Computed values

tetragonal HfZr2N3 (I4/mmm, tetragonal), +1% equibiaxial strain in (100)
functional: PBEsol
remark: doubtful: the k-mesh, or the interpolation on it, may be too coarse
density of states N(E) averaged over approximately EF ± 0.2 eV: 0.309 states/eV per atom